Relaxed structures from a DFT study of Y on Pt's site at the 1/2⟨110⟩ 60° dislocation in Pt (Fm-3m)

They can include metastable forms and reference structures, such as a clean host or a free molecule. Learned potentials proposed many of the starting structures, and made any amorphous part.

The defect in the dipole's cell (Pt629Y), relaxed in PBEsol with the first 417 atoms held:
630
Lattice="42.2779 0 -0.6929 1.1936 27.1104 0.6847 0 0 8.3149" pbc="T T T"
Pt 19.886 1.14 -0.294
Pt 40.86 10.074 -0.264
Pt 42.398 12.442 -0.335
Pt 14.929 1.365 -0.198
Pt 28.166 5.28 -0.194
Pt 23.306 5.441 -0.23
Pt 25.012 7.633 -0.173
Pt 39.349 7.726 -0.17
Pt 36.134 9.88 -0.16
Pt 41.211 3.319 -0.053
Pt 37.839 5.403 -0.083
Pt 29.799 7.508 -0.136
Pt 34.577 7.553 -0.115
Pt 31.403 9.778 -0.118
Pt 26.667 9.852 -0.117
Pt 23.578 12.271 -0.046
Pt 20.491 14.74 0.061
Pt 22.11 16.962 0.119
Pt 6.497 8.136 0.16
Pt 19.104 19.406 0.208
Pt 20.867 21.591 0.25
Pt 3.283 10.302 0.276
Pt 22.611 23.738 0.27
Pt 1.832 7.935 0.397
Pt 19.376 26.111 0.375
Pt 3.902 3.552 0.641
Pt 0.425 5.613 0.55
Pt 2.385 1.282 0.67
Pt 5.384 5.79 0.67
Pt 7.409 1.505 0.841
Pt 22.359 1.022 1.047
Pt 17.409 1.259 1.143
Pt 24.053 3.176 1.091
Pt 12.444 1.446 1.191
Pt 19.124 3.394 1.151
Pt 9.064 3.68 1.159
Pt 30.59 5.237 1.244
Pt 25.738 5.352 1.16
Pt 20.866 5.542 1.173
Pt 15.929 5.752 1.247
Pt 27.405 7.556 1.227
Pt 22.625 7.728 1.214
Pt 41.734 7.829 1.162
Pt 38.498 9.97 1.181
Pt 14.135 3.605 1.255
Pt 35.419 5.313 1.308
Pt 40.266 5.507 1.277
Pt 10.762 5.854 1.346
Pt 32.19 7.507 1.269
Pt 36.963 7.631 1.253
Pt 17.899 7.949 1.26
Pt 13.284 8.148 1.343
Pt 29.034 9.793 1.27
Pt 33.769 9.811 1.255
Pt 24.306 9.941 1.27
Pt 19.616 10.17 1.302
Pt 25.925 12.167 1.324
Pt 42.171 1.156 1.377
Pt 8.763 8.133 1.436
Pt 14.958 10.408 1.369
Pt 21.236 12.392 1.36
Pt 16.558 12.638 1.411
Pt 22.828 14.614 1.423
Pt 2.049 26.11 1.411
Pt 7.009 26.345 1.436
Pt 10.299 10.499 1.458
Pt 11.866 12.784 1.473
Pt 18.149 14.861 1.467
Pt 13.451 15.044 1.499
Pt 8.742 15.061 1.545
Pt 19.773 17.083 1.526
Pt 15.062 17.283 1.539
Pt 10.327 17.362 1.539
Pt 7.154 19.589 1.536
Pt 3.893 21.74 1.505
Pt 8.726 21.892 1.52
Pt 5.439 24.047 1.453
Pt 5.625 10.413 1.583
Pt 7.17 12.741 1.56
Pt 4.032 14.919 1.631
Pt 5.595 17.263 1.58
Pt 21.477 19.298 1.577
Pt 2.381 19.417 1.591
Pt 16.719 19.502 1.596
Pt 11.931 19.631 1.558
Pt 13.566 21.857 1.617
Pt 10.327 24.161 1.561
Pt 4.186 8.041 1.68
Pt 0.937 10.184 1.742
Pt 2.468 12.557 1.679
Pt 18.426 21.693 1.653
Pt 20.14 23.853 1.695
Pt 15.229 24.049 1.711
Pt 21.849 25.993 1.715
Pt 11.971 26.372 1.709
Pt 16.908 26.219 1.792
Pt 2.878 5.714 1.933
Pt 1.406 3.435 2.005
Pt 4.893 1.414 2.082
Pt 6.46 3.672 2.175
Pt 42.398 12.442 2.437
Pt 19.886 1.14 2.478
Pt 9.943 1.492 2.474
Pt 21.594 3.28 2.498
Pt 23.306 5.441 2.541
Pt 40.859 10.074 2.507
Pt 14.929 1.365 2.573
Pt 16.637 3.508 2.587
Pt 28.166 5.28 2.577
Pt 18.411 5.65 2.59
Pt 8.079 5.824 2.644
Pt 29.799 7.508 2.636
Pt 25.012 7.633 2.599
Pt 39.349 7.726 2.602
Pt 20.252 7.835 2.617
Pt 36.134 9.88 2.612
Pt 41.211 3.319 2.719
Pt 11.615 3.668 2.662
Pt 37.839 5.403 2.688
Pt 13.394 5.828 2.683
Pt 34.577 7.553 2.657
Pt 15.576 8.061 2.684
Pt 31.403 9.778 2.654
Pt 26.667 9.852 2.654
Pt 21.955 10.049 2.667
Pt 17.285 10.295 2.717
Pt 23.578 12.271 2.726
Pt 11.017 8.177 2.773
Pt 12.629 10.482 2.798
Pt 18.898 12.518 2.77
Pt 14.214 12.732 2.826
Pt 20.491 14.74 2.833
Pt 2.986 23.939 2.84
Pt 4.534 26.236 2.789
Pt 6.497 8.136 2.932
Pt 7.97 10.47 2.898
Pt 9.519 12.784 2.899
Pt 15.803 14.967 2.87
Pt 11.096 15.078 2.904
Pt 22.11 16.962 2.891
Pt 17.423 17.193 2.923
Pt 7.96 17.331 2.938
Pt 12.695 17.344 2.923
Pt 4.767 19.512 2.939
Pt 9.541 19.634 2.925
Pt 6.312 21.83 2.886
Pt 11.142 21.902 2.95
Pt 7.883 24.131 2.87
Pt 9.486 26.403 2.935
Pt 3.283 10.302 3.048
Pt 4.817 12.664 3.001
Pt 6.387 15.004 2.968
Pt 3.231 17.173 3.01
Pt 19.104 19.406 2.98
Pt 14.325 19.58 2.967
Pt 20.867 21.591 3.021
Pt 15.994 21.783 3.035
Pt 22.611 23.738 3.042
Pt 12.779 24.121 3.044
Pt 1.679 14.814 3.077
Pt 17.681 23.958 3.103
Pt 19.376 26.111 3.147
Pt 1.832 7.935 3.169
Pt 14.443 26.308 3.173
Pt 0.425 5.613 3.322
Pt 2.385 1.282 3.441
Pt 3.902 3.552 3.412
Pt 5.385 5.79 3.442
Pt 7.409 1.505 3.613
Pt 22.359 1.022 3.818
Pt 17.409 1.259 3.915
Pt 24.053 3.176 3.863
Pt 19.124 3.394 3.923
Pt 9.064 3.68 3.931
Pt 25.738 5.352 3.931
Pt 20.866 5.543 3.944
Pt 41.734 7.829 3.933
Pt 12.444 1.446 3.963
Pt 14.135 3.605 4.027
Pt 30.59 5.237 4.016
Pt 40.266 5.507 4.048
Pt 15.929 5.752 4.018
Pt 32.19 7.507 4.04
Pt 27.405 7.556 3.998
Pt 36.963 7.631 4.025
Pt 22.625 7.728 3.986
Pt 17.9 7.949 4.032
Pt 29.034 9.793 4.042
Pt 33.769 9.811 4.026
Pt 24.306 9.941 4.042
Pt 38.498 9.97 3.953
Pt 42.171 1.156 4.149
Pt 35.419 5.313 4.079
Pt 10.763 5.854 4.118
Pt 13.284 8.148 4.114
Pt 19.616 10.17 4.074
Pt 14.958 10.408 4.14
Pt 25.925 12.167 4.095
Pt 21.236 12.392 4.132
Pt 8.763 8.133 4.208
Pt 10.299 10.499 4.23
Pt 16.558 12.638 4.183
Pt 11.866 12.784 4.245
Pt 22.828 14.614 4.195
Pt 18.149 14.861 4.239
Pt 5.439 24.047 4.225
Pt 2.049 26.11 4.182
Pt 7.009 26.345 4.208
Pt 7.17 12.741 4.331
Pt 13.451 15.044 4.271
Pt 8.742 15.061 4.316
Pt 19.773 17.083 4.298
Pt 15.062 17.283 4.311
Pt 10.327 17.362 4.311
Pt 21.477 19.298 4.349
Pt 7.153 19.589 4.308
Pt 11.931 19.631 4.33
Pt 3.893 21.74 4.277
Pt 8.726 21.892 4.292
Pt 10.327 24.161 4.332
Pt 5.625 10.413 4.355
Pt 2.468 12.557 4.45
Pt 4.032 14.919 4.403
Pt 5.595 17.263 4.352
Pt 2.381 19.417 4.362
Pt 16.719 19.502 4.367
Pt 18.426 21.693 4.425
Pt 13.566 21.857 4.389
Pt 4.186 8.041 4.452
Pt 0.937 10.184 4.514
Pt 20.14 23.853 4.467
Pt 15.229 24.049 4.482
Pt 21.849 25.992 4.487
Pt 11.971 26.372 4.48
Pt 16.908 26.219 4.564
Pt 2.878 5.714 4.705
Pt 1.406 3.435 4.777
Pt 4.894 1.414 4.854
Pt 6.46 3.672 4.947
Pt 19.886 1.14 5.25
Pt 9.943 1.492 5.246
Pt 42.398 12.442 5.208
Pt 14.929 1.365 5.345
Pt 21.594 3.28 5.27
Pt 28.166 5.28 5.349
Pt 23.306 5.441 5.313
Pt 40.859 10.074 5.279
Pt 16.638 3.508 5.359
Pt 11.615 3.668 5.433
Pt 18.412 5.65 5.362
Pt 8.079 5.824 5.416
Pt 29.799 7.508 5.408
Pt 25.012 7.633 5.37
Pt 34.577 7.553 5.428
Pt 39.349 7.726 5.373
Pt 20.252 7.835 5.389
Pt 31.403 9.778 5.425
Pt 26.667 9.852 5.426
Pt 36.134 9.88 5.384
Pt 21.955 10.049 5.439
Pt 41.211 3.319 5.491
Pt 37.839 5.403 5.46
Pt 13.394 5.828 5.455
Pt 15.576 8.061 5.456
Pt 11.017 8.177 5.545
Pt 17.285 10.295 5.489
Pt 23.578 12.271 5.498
Pt 18.898 12.518 5.542
Pt 12.629 10.482 5.569
Pt 14.214 12.732 5.597
Pt 20.491 14.74 5.604
Pt 15.803 14.967 5.641
Pt 2.986 23.939 5.612
Pt 7.883 24.131 5.642
Pt 4.534 26.236 5.56
Pt 6.497 8.136 5.703
Pt 7.97 10.47 5.67
Pt 9.519 12.784 5.67
Pt 6.387 15.004 5.739
Pt 11.096 15.078 5.675
Pt 22.11 16.962 5.663
Pt 17.423 17.193 5.695
Pt 7.96 17.331 5.71
Pt 12.695 17.344 5.695
Pt 4.767 19.512 5.711
Pt 9.541 19.634 5.697
Pt 14.325 19.58 5.739
Pt 6.312 21.83 5.658
Pt 11.142 21.902 5.722
Pt 9.486 26.403 5.706
Pt 3.283 10.302 5.819
Pt 4.817 12.664 5.772
Pt 1.679 14.814 5.848
Pt 3.231 17.173 5.782
Pt 19.104 19.406 5.751
Pt 20.867 21.591 5.793
Pt 15.994 21.783 5.807
Pt 22.61 23.738 5.813
Pt 12.779 24.121 5.815
Pt 1.832 7.935 5.94
Pt 17.68 23.958 5.875
Pt 19.376 26.111 5.919
Pt 14.443 26.308 5.944
Pt 0.425 5.613 6.093
Pt 2.385 1.282 6.213
Pt 3.902 3.552 6.184
Pt 5.385 5.79 6.213
Pt 7.409 1.505 6.384
Pt 22.359 1.022 6.59
Pt 24.053 3.176 6.634
Pt 17.409 1.259 6.687
Pt 12.444 1.446 6.735
Pt 19.124 3.394 6.695
Pt 9.064 3.68 6.702
Pt 25.738 5.352 6.703
Pt 20.866 5.543 6.716
Pt 41.734 7.829 6.705
Pt 38.498 9.97 6.725
Pt 14.135 3.605 6.798
Pt 30.59 5.237 6.788
Pt 40.266 5.507 6.82
Pt 15.929 5.752 6.79
Pt 32.19 7.507 6.812
Pt 27.405 7.556 6.77
Pt 36.963 7.631 6.797
Pt 22.625 7.728 6.758
Pt 17.9 7.949 6.803
Pt 29.034 9.793 6.814
Pt 33.769 9.811 6.798
Pt 24.306 9.941 6.814
Pt 19.616 10.17 6.846
Pt 42.171 1.156 6.921
Pt 35.419 5.313 6.851
Pt 10.762 5.854 6.889
Pt 13.284 8.148 6.886
Pt 14.958 10.408 6.912
Pt 25.925 12.167 6.867
Pt 21.236 12.392 6.904
Pt 8.763 8.133 6.98
Pt 10.299 10.499 7.002
Pt 16.558 12.638 6.954
Pt 11.866 12.784 7.017
Pt 22.828 14.614 6.966
Pt 18.149 14.861 7.011
Pt 13.451 15.044 7.042
Pt 3.893 21.74 7.048
Pt 5.439 24.047 6.996
Pt 2.049 26.11 6.954
Pt 7.009 26.345 6.979
Pt 5.625 10.413 7.126
Pt 7.17 12.741 7.103
Pt 8.742 15.061 7.088
Pt 19.773 17.083 7.07
Pt 5.595 17.263 7.123
Pt 15.062 17.283 7.083
Pt 10.327 17.362 7.083
Pt 21.477 19.298 7.12
Pt 2.381 19.417 7.134
Pt 16.719 19.502 7.139
Pt 7.153 19.589 7.08
Pt 11.931 19.631 7.101
Pt 8.726 21.892 7.063
Pt 10.327 24.161 7.104
Pt 4.186 8.041 7.224
Pt 2.468 12.557 7.222
Pt 4.032 14.919 7.174
Pt 18.426 21.693 7.196
Pt 13.566 21.857 7.16
Pt 20.14 23.853 7.239
Pt 0.937 10.184 7.286
Pt 15.229 24.049 7.254
Pt 21.849 25.992 7.259
Pt 16.908 26.219 7.336
Pt 11.971 26.372 7.252
Pt 1.406 3.435 7.549
Pt 2.878 5.714 7.477
Pt 4.893 1.414 7.625
Pt 6.46 3.672 7.718
Pt 9.943 1.492 8.018
Pt 21.594 3.28 8.042
Pt 16.637 3.508 8.131
Pt 18.411 5.65 8.134
Pt 11.615 3.668 8.205
Pt 8.079 5.824 8.187
Pt 13.393 5.828 8.227
Pt 20.252 7.835 8.16
Pt 15.576 8.061 8.227
Pt 21.955 10.049 8.211
Pt 11.017 8.177 8.317
Pt 17.285 10.295 8.261
Pt 12.629 10.482 8.341
Pt 18.898 12.518 8.314
Pt 4.533 26.236 8.332
Pt 7.97 10.47 8.442
Pt 14.214 12.732 8.369
Pt 9.519 12.784 8.442
Pt 15.803 14.967 8.413
Pt 11.096 15.078 8.447
Pt 6.312 21.83 8.429
Pt 2.986 23.939 8.384
Pt 7.883 24.131 8.414
Pt 4.817 12.664 8.544
Pt 6.387 15.004 8.511
Pt 17.423 17.193 8.467
Pt 7.96 17.331 8.482
Pt 12.695 17.344 8.467
Pt 4.767 19.512 8.483
Pt 9.541 19.634 8.468
Pt 14.325 19.58 8.511
Pt 11.142 21.902 8.493
Pt 9.485 26.403 8.478
Pt 1.679 14.814 8.62
Pt 3.231 17.173 8.554
Pt 15.994 21.783 8.578
Pt 17.68 23.958 8.647
Pt 12.779 24.121 8.587
Pt 14.443 26.308 8.716
Pt 24.82 0.919 -0.371
Pt 29.757 0.797 -0.299
Pt 26.498 3.095 -0.293
Pt 39.265 14.59 -0.264
Pt 37.702 12.221 -0.213
Pt 31.413 2.982 -0.127
Pt 33.007 5.25 -0.094
Pt 28.274 12.093 -0.077
Pt 32.985 12.072 -0.123
Pt 29.855 14.347 -0.052
Pt 34.563 14.377 -0.145
Pt 34.734 0.8 0.008
Pt 39.691 1.034 0.015
Pt 36.295 3.099 -0.025
Pt 25.168 14.496 0.011
Pt 31.428 16.614 -0.043
Pt 32.969 18.934 0.001
Pt 26.771 16.729 0.053
Pt 28.456 18.994 0.078
Pt 30.938 21.299 0.104
Pt 23.831 19.181 0.16
Pt 25.804 21.383 0.171
Pt 27.603 23.542 0.174
Pt 32.683 23.504 0.236
Pt 29.286 25.718 0.228
Pt 24.323 25.876 0.279
Pt 34.343 25.64 0.639
Pt 36.298 21.349 0.833
Pt 37.828 23.58 0.814
Pt 42.803 23.828 0.78
Pt 39.353 25.86 0.762
Pt 41.318 21.535 0.873
Pt 27.276 0.844 1.013
Pt 39.904 19.218 1.024
Pt 28.949 3.031 1.145
Pt 40.052 12.33 1.113
Pt 41.61 14.704 1.059
Pt 38.452 16.853 1.135
Pt 35.345 12.126 1.223
Pt 36.921 14.465 1.186
Pt 35.235 18.979 1.242
Pt 32.25 0.742 1.289
Pt 33.853 3.008 1.337
Pt 30.627 12.056 1.29
Pt 32.207 14.336 1.295
Pt 33.775 16.619 1.29
Pt 37.192 0.899 1.411
Pt 38.744 3.201 1.355
Pt 27.511 14.405 1.368
Pt 29.1 16.655 1.395
Pt 30.719 18.954 1.423
Pt 24.443 16.838 1.475
Pt 26.156 19.071 1.508
Pt 28.28 21.309 1.521
Pt 33.488 21.285 1.502
Pt 30.105 23.499 1.533
Pt 23.312 21.48 1.599
Pt 25.091 23.627 1.604
Pt 26.796 25.776 1.621
Pt 0.871 17.069 1.682
Pt 31.764 25.711 1.719
Pt 35.205 23.418 2.111
Pt 36.815 25.705 2.137
Pt 41.831 25.985 2.124
Pt 40.316 23.704 2.192
Pt 42.281 19.314 2.335
Pt 38.845 21.431 2.278
Pt 24.818 0.918 2.401
Pt 40.796 16.963 2.444
Pt 29.734 0.819 2.474
Pt 26.498 3.093 2.48
Pt 39.267 14.59 2.505
Pt 37.534 19.117 2.509
Pt 31.413 2.984 2.647
Pt 32.983 12.068 2.649
Pt 37.703 12.219 2.558
Pt 34.567 14.365 2.629
Pt 36.119 16.715 2.595
Pt 36.289 3.09 2.745
Pt 33.007 5.249 2.678
Pt 28.275 12.092 2.695
Pt 29.857 14.35 2.72
Pt 31.432 16.624 2.731
Pt 32.983 18.953 2.748
Pt 34.716 0.779 2.778
Pt 39.674 1.028 2.782
Pt 25.168 14.497 2.782
Pt 26.771 16.728 2.825
Pt 28.452 18.987 2.852
Pt 23.828 19.178 2.932
Pt 30.833 21.285 2.867
Pt 25.758 21.376 2.946
Pt 1.469 21.639 2.915
Pt 27.572 23.535 2.944
Pt 32.584 23.488 2.995
Pt 29.261 25.714 2.997
Pt 24.32 25.875 3.051
Pt 34.299 25.607 3.412
Pt 42.8 23.83 3.549
Pt 39.317 25.847 3.527
Pt 36.297 21.333 3.615
Pt 41.324 21.534 3.636
Pt 37.786 23.566 3.58
Pt 27.275 0.843 3.789
Pt 41.61 14.704 3.831
Pt 39.905 19.21 3.784
Pt 28.948 3.033 3.92
Pt 40.052 12.33 3.885
Pt 38.454 16.842 3.903
Pt 35.345 12.125 3.996
Pt 36.922 14.46 3.951
Pt 33.774 16.62 4.049
Pt 35.235 18.978 4.03
Pt 32.254 0.731 4.061
Pt 33.852 3.004 4.107
Pt 38.743 3.203 4.123
Pt 30.627 12.057 4.062
Pt 32.206 14.338 4.065
Pt 27.511 14.405 4.14
Pt 37.191 0.9 4.181
Pt 29.1 16.654 4.167
Pt 24.443 16.838 4.248
Pt 30.723 18.954 4.195
Pt 33.456 21.291 4.228
Pt 26.156 19.071 4.282
Pt 28.261 21.303 4.283
Pt 30.071 23.495 4.307
Pt 23.311 21.48 4.377
Pt 25.087 23.625 4.382
Pt 26.792 25.775 4.395
Pt 0.871 17.07 4.455
Pt 31.735 25.729 4.457
Pt 35.202 23.387 4.897
Pt 36.811 25.699 4.907
Pt 41.833 25.99 4.89
Pt 38.902 21.431 5.023
Pt 40.328 23.715 4.955
Pt 42.278 19.316 5.106
Pt 24.82 0.918 5.173
Pt 40.795 16.963 5.217
Pt 29.753 0.796 5.256
Pt 26.497 3.094 5.252
Pt 37.702 12.218 5.331
Pt 39.266 14.587 5.279
Pt 37.564 19.092 5.263
Pt 31.413 2.98 5.417
Pt 33.007 5.249 5.449
Pt 32.985 12.073 5.421
Pt 34.563 14.375 5.402
Pt 36.12 16.687 5.355
Pt 34.73 0.79 5.547
Pt 36.293 3.097 5.514
Pt 28.274 12.092 5.466
Pt 29.856 14.349 5.493
Pt 31.429 16.62 5.504
Pt 32.988 18.938 5.497
Pt 39.693 1.04 5.55
Pt 25.168 14.497 5.554
Pt 26.772 16.729 5.597
Pt 28.457 18.993 5.627
Pt 30.896 21.299 5.633
Pt 23.831 19.181 5.706
Pt 25.798 21.381 5.724
Pt 1.472 21.639 5.687
Pt 27.591 23.538 5.719
Pt 32.561 23.518 5.759
Pt 29.275 25.715 5.776
Pt 24.322 25.876 5.824
Pt 34.332 25.602 6.181
Pt 37.856 23.596 6.343
Pt 42.806 23.83 6.321
Pt 39.36 25.871 6.293
Pt 36.485 21.309 6.392
Pt 41.325 21.536 6.413
Pt 27.281 0.845 6.559
Pt 41.609 14.704 6.603
Pt 39.905 19.215 6.565
Pt 28.951 3.03 6.689
Pt 40.052 12.33 6.657
Pt 36.921 14.463 6.728
Pt 38.449 16.844 6.68
Pt 32.265 0.735 6.827
Pt 30.628 12.056 6.833
Pt 35.345 12.127 6.768
Pt 32.207 14.341 6.837
Pt 33.769 16.64 6.828
Pt 35.28 18.94 6.777
Pt 33.856 3.01 6.878
Pt 38.751 3.208 6.897
Pt 27.511 14.406 6.911
Pt 29.101 16.662 6.939
Pt 37.229 0.93 6.953
Pt 24.443 16.837 7.019
Pt 30.739 18.969 6.961
Y 33.693 21.302 7.013
Pt 26.16 19.071 7.053
Pt 28.354 21.318 7.06
Pt 23.325 21.483 7.146
Pt 30.113 23.498 7.091
Pt 0.871 17.07 7.226
Pt 25.099 23.63 7.152
Pt 26.802 25.777 7.167
Pt 31.788 25.683 7.259
Pt 35.37 23.498 7.67
Pt 40.34 23.717 7.732
Pt 36.904 25.775 7.675
Pt 41.846 25.991 7.665
Pt 38.889 21.437 7.833
Pt 42.279 19.316 7.879
Pt 40.794 16.964 7.988
Pt 36.117 16.698 8.147
Pt 37.551 19.113 8.06
Pt 1.471 21.638 8.459
